Calculated properties

HSE06 predicts that B on Si's site with added H near the interface of nitrided SiO2 on 4H-SiC(11-20) (1.9 Å into the 4H-SiC from interface 1) (remark: one site in one model; one charge is only metastable; its depth differs with its charge; this method missed its lab check) has an ε(0/-2) − E_VBM, 4H-SiC of 3.68 eV and an ε(-1/-2) − E_VBM, 4H-SiC of 3.67 eV.